At the DFT-PBEsol level, Y2PBr3 (space group P4/mmm, #123) (remark: doubtful) shows a N(E) within ~0.4 eV of E_F of 0.259 states/eV per atom.
According to DFT (LDA), neutral boron at an interstitial site (B_i) in MoN (space group P6_3/mmc, #194) (supercell size: 32 atoms) has a N(E) within ~0.4 eV of E_F of 0.357 states/eV per atom.
According to DFT (LDA), a neutral Zr-on-Ti antisite in ZrTiN2 (space group R-3m) (28-atom cell) has a N(E) within ~0.4 eV of E_F of 0.397 states/eV per atom.
According to DFT-PBE, a neutral molybdenum vacancy (V_Mo) in MoRe (space group R-3m, #166) (supercell size: 32 atoms) has a N(E) within ~0.4 eV of E_F of 1.000 states/eV per atom.
According to DFT (r2SCAN), a bismuth atom occupying a hafnium lattice site (Bi_Hf) (site 2 of 4) in Hf4TiC2N3 (space group Cm, #8) (site fraction 1/12) has a N(E) within ~0.4 eV of E_F of 0.268 states/eV per atom.
At the DFT (r2SCAN) level, GaBSb2 (space group R3m, #160) shows a N(E) within ~0.4 eV of E_F of 0.063 states/eV per atom.
According to DFT-PBEsol, neutral hydrogen at an interstitial site (H_i) in δ-HfN (supercell size: 32 atoms) has a N(E) within ~0.4 eV of E_F of 0.278 states/eV per atom.
According to DFT-PBEsol, neutral oxygen at an interstitial site (O_i) in HfMoAs2 (space group Imm2, #44) (supercell size: 36 atoms) has a N(E) within ~0.4 eV of E_F of 0.281 states/eV per atom.